Computed values

trigonal Ti2LuScO6 [P-3m1], under biaxial strain of +2.4% in the (10-10) plane by PBE -> density of states N(E) averaged over approximately EF ± 0.2 eV 0.481 states/eV per atom, electron spin polarization in an energy window around EF 55.99 %, highest spin magnetic moment among all atomic sites 0.369 Bohr magnetons, average in-plane stress (tensile positive) 5.808 GPa
monoclinic NiIr2Pd3Si3 [Pm] by vdW-DF-C09 -> density of states N(E) averaged over approximately EF ± 0.2 eV 0.506 states/eV per atom
rhombohedral MoWTaN3 [R3], under biaxial strain of +0.75% in the (0001) plane by optB88-vdW -> density of states N(E) averaged over approximately EF ± 0.2 eV 0.521 states/eV per atom, ΔE vs. the undeformed cell 2.315 meV per atom, average in-plane stress (tensile positive) 4.804 GPa
rock-salt ZrN, under biaxial strain of -1.2% in the (001) plane by r²SCAN -> density of states N(E) averaged over approximately EF ± 0.2 eV 0.319 states/eV per atom, mean carrier speed at the Fermi energy 10.47 10⁵ m/s, ΔE vs. the undeformed cell 7.231 meV per atom, average in-plane stress (tensile positive) -8.011 GPa
Mo2RhNiAl4 [R-3m], at 8 GPa by PBE -> density of states N(E) averaged over approximately EF ± 0.2 eV 1.060 states/eV per atom
cubic Ni2CoFe [F-43m] by r²SCAN -> density of states N(E) averaged over approximately EF ± 0.2 eV 0.998 states/eV per atom, mean carrier speed at the Fermi energy 2.841 10⁵ m/s, electron spin polarization in an energy window around EF -71.57 %, highest spin magnetic moment among all atomic sites 3.006 Bohr magnetons
orthorhombic Ni3PtSi4 [Amm2] by r²SCAN -> density of states N(E) averaged over approximately EF ± 0.2 eV 0.247 states/eV per atom
tetragonal ZnPt [P4/mmm], constrained to the NiZn lattice by PBE -> density of states N(E) averaged over approximately EF ± 0.2 eV 0.183 states/eV per atom, mean carrier speed at the Fermi energy 12.91 10⁵ m/s, GH 132.0 GPa, polycrystalline Young's modulus (Hill) 358.9 GPa, elastic stiffness constant C11 649.0 GPa, elastic stiffness constant C12 270.7 GPa
D022 Al3Nb [I4/mmm] by PBEsol -> density of states N(E) averaged over approximately EF ± 0.2 eV 0.134 states/eV per atom, intraband plasma frequency ωp (E ∥ ab) 1.612 eV, intraband plasma frequency ωp (E ∥ c) 1.736 eV, ρ × λ (directional average) 73.65 10⁻¹⁶ Ω m², ρ0λ within the basal plane 79.23 10⁻¹⁶ Ω m²
cubic ordered Mg0.5Zn0.5 [Pm-3m], pressurized to 5 GPa by LDA -> density of states N(E) averaged over approximately EF ± 0.2 eV 0.302 states/eV per atom, mean carrier speed at the Fermi energy 12.87 10⁵ m/s
trigonal AlGaNSb [P3m1] by PBE -> density of states N(E) averaged over approximately EF ± 0.2 eV 0.273 states/eV per atom
trigonal HfMoP2 [P-3m1], uniaxial [11-20] strain of +3.6%, laterally clamped by LDA -> density of states N(E) averaged over approximately EF ± 0.2 eV 0.450 states/eV per atom
monoclinic Sn2NbSe6 [C2/m] by PBE+D3(BJ) -> density of states N(E) averaged over approximately EF ± 0.2 eV 0.264 states/eV per atom
tetragonal HgMnBa2S4 [P4/mmm] by optB86b-vdW -> density of states N(E) averaged over approximately EF ± 0.2 eV 0.245 states/eV per atom, electron spin polarization in an energy window around EF -71.05 %, highest spin magnetic moment among all atomic sites 3.791 Bohr magnetons
hexagonal TiC2 [P6/mmm], constrained to the TiB2 lattice by SCAN -> density of states N(E) averaged over approximately EF ± 0.2 eV 0.396 states/eV per atom, mean carrier speed at the Fermi energy 6.617 10⁵ m/s
modderite (CoAs) by PBE -> density of states N(E) averaged over approximately EF ± 0.2 eV 0.675 states/eV per atom